wolframite-type magnesium molybdate, Ge_O (next to 1 Mg and 2 Mo), 1 in every 16 substituted
functional: HSE
remark: doubtful: two programs disagree under PBEsol
computed ε(lowest unoccupied) − ε(highest occupied): 1.697 eV
largest local magnetic moment (spin contribution): 0.556 Bohr magnetons

Ga2AlAsSb2 in P2, Sn substituting for Sb (site 3 of 3), 1 in 8
functional: DD-RSH-CAM
computed ε(lowest unoccupied) − ε(highest occupied): 0.000 eV

barium tungsten oxide Ba2WO5 in Pnma, #62, Mn_W, 1 in every 4 substituted
functional: HSE
computed ε(lowest unoccupied) − ε(highest occupied): 0.763 eV
net spin magnetization integrated over the cell: 1 Bohr magnetons
largest local magnetic moment (spin contribution): 1.458 Bohr magnetons

Ba1 Ge1 O6 Os1 in P312, #149, Ge_i^{0}, 27 atoms per supercell
functional: PBE0
remark: doubtful: the run may have ended in a false, metastable or unconverged electronic or spin state
computed ε(lowest unoccupied) − ε(highest occupied): 0.000 eV

Ag2 Cd1 S3 Se1 Sn1 in Cm, #8, Hg_Ag, 1 in every 8 substituted
functional: DFT-LDA
computed ε(lowest unoccupied) − ε(highest occupied): 0.000 eV

ordered Sn0.375Ge0.375Si0.25 in Pm, #6, In_Sn (next to 1 Ge, 1 Si and 2 Sn), 1 in every 12 substituted
functional: HSE
computed ε(lowest unoccupied) − ε(highest occupied): 0.000 eV

magnesium titanium indium sulfide Mg2TiIn3S8 in R-3m, #166, Vac_S^{0} (next to 3 In and 1 Mg), 28 atoms per supercell
functional: HSEsol
computed ε(lowest unoccupied) − ε(highest occupied): 1.453 eV
net spin magnetization integrated over the cell: 2 Bohr magnetons
largest local magnetic moment (spin contribution): 0.858 Bohr magnetons

In3Ga4P7 in R3m, Ge substituting for Ga (site 4 of 4), 1 in 12
functional: optPBE-vdW
computed ε(lowest unoccupied) − ε(highest occupied): 0.000 eV

strontium tin oxide Sr6Sn2O in P2_1/c, #14, Vac_Sn^{0}, 36 atoms per supercell
functional: TM
computed ε(lowest unoccupied) − ε(highest occupied): 0.000 eV

Ga2Al5P4Sb3 in R3m, Sn substituting for Al (site 1 of 5), 20% Sn
functional: GGA-PBEsol
computed ε(lowest unoccupied) − ε(highest occupied): 0.000 eV

ordered Cd0.5Zn0.5O in P2, #3, Ga_Cd (site 2 of 2), 1 in every 6 substituted
functional: WC
computed ε(lowest unoccupied) − ε(highest occupied): 0.000 eV

geikielite (MgTiO3) in R-3, Fe substituting for Ti, 1 in 8
functional: HSE
computed ε(lowest unoccupied) − ε(highest occupied): 2.856 eV

tungstenite (tungsten disulfide) in P6_3/mmc, #194, Au_W, 1 in every 8 substituted
functional: OFR2
computed ε(lowest unoccupied) − ε(highest occupied): 0.000 eV

mercury lead oxide HgPbO3 in R-3, #148, Vac_Pb^{0}, 40 atoms per supercell
functional: HSE
computed ε(lowest unoccupied) − ε(highest occupied): 0.000 eV

Al1 As1 Ga1 Sb1 in P3m1, #156, Bi_Sb (next to 4 Ga), 1 in every 9 substituted
functional: HSE
computed ε(lowest unoccupied) − ε(highest occupied): 0.249 eV

Ba2 H1 O6 Os1 in Cm, #8, Vac_O^{0} (site 4 of 5), 30 atoms per supercell
functional: HSE
remark: not the ground state
computed ε(lowest unoccupied) − ε(highest occupied): 1.240 eV
net spin magnetization integrated over the cell: 5 Bohr magnetons
largest local magnetic moment (spin contribution): 1.246 Bohr magnetons

Ge3 N8 Si1 Sn2 in Imm2, #44, Vac_Sn^{0}, 28 atoms per supercell
functional: HSE
computed ε(lowest unoccupied) − ε(highest occupied): 0.000 eV
net spin magnetization integrated over the cell: 4 Bohr magnetons
largest local magnetic moment (spin contribution): 0.579 Bohr magnetons

barium hafnium iron oxide Ba3HfFe2O9 in P-3m1, #164, Vac_Ba^{0} (site 2 of 2), 30 atoms per supercell
functional: GGA-PBEsol
remark: doubtful: the moment doesn't fit the electron count, so bands are partly filled on this k-mesh
computed ε(lowest unoccupied) − ε(highest occupied): 0.000 eV

iron trigallide in P4_2/mnm, #136, Ni_Ga (3-fold site), 1 in every 24 substituted
functional: r²SCAN
remark: doubtful
computed ε(lowest unoccupied) − ε(highest occupied): 0.000 eV

strontium molybdenum oxide Sr3MoO6 in R-3, #148, Sc_Sr, 1 in every 12 substituted
functional: DD-RSH-CAM
computed ε(lowest unoccupied) − ε(highest occupied): 3.375 eV
net spin magnetization integrated over the cell: 1 Bohr magnetons
largest local magnetic moment (spin contribution): 0.602 Bohr magnetons

O4 S1 Te1 in Cc, #9, Li_i^{0}, 24 atoms per supercell
functional: DFT-LDA
computed ε(lowest unoccupied) − ε(highest occupied): 0.182 eV

wolframite-type ScNbO4 in P2/c, Mn substituting for Sc, 1 in 4
functional: GGA-PBEsol
computed ε(lowest unoccupied) − ε(highest occupied): 0.087 eV

As1 In6 P5 in Pm, #6
functional: DFT-LDA
computed ε(lowest unoccupied) − ε(highest occupied): 0.155 eV

Ga3 N1 P2 in R3, #146, O_i^{0}, 24 atoms per supercell
functional: DFT-LDA
computed ε(lowest unoccupied) − ε(highest occupied): 0.095 eV

tetracalcium trialuminate in I-43m, #217, Cu_Al, 1 in every 12 substituted
functional: r2SCAN+rVV10
computed ε(lowest unoccupied) − ε(highest occupied): 1.988 eV

ordered PtS0.8Se1.2 in P3m1, #156, Nb_Pt (site 4 of 5), 20% Nb substitution
functional: HSE06+D3(BJ)
computed ε(lowest unoccupied) − ε(highest occupied): 0.000 eV

Mo1 S5 Te3 W3 in P3m1, #156, Bi_Te (site 1 of 3), 1 in every 9 substituted
functional: vdW-DF3-opt2
computed ε(lowest unoccupied) − ε(highest occupied): 0.000 eV

Zn2Sr2Sb2O in P6_3/mmc, substitutional boron impurity at the zinc site, 1 out of 12
functional: LC-ωPBE
computed ε(lowest unoccupied) − ε(highest occupied): 0.000 eV

BeHgGeSe4 in I-4, neutral Ge-on-Be antisite, 35-atom cell
functional: HSE
computed ε(lowest unoccupied) − ε(highest occupied): 0.884 eV

CsH6AsC2Se2 in C2/c, #15, Si_As, 1 in every 4 substituted
functional: GW (G0W0 from r2SCAN)
computed ε(lowest unoccupied) − ε(highest occupied): 2.893 eV

orthorhombic magnesium germanium nitride, Co_Ge, 1 in every 8 substituted
functional: OFR2
computed ε(lowest unoccupied) − ε(highest occupied): 0.063 eV

lead tin selenide Pb5Sn2Se7 in P-1, #2, Sb_Sn, 1 in every 4 substituted
functional: r²SCAN
computed ε(lowest unoccupied) − ε(highest occupied): 0.000 eV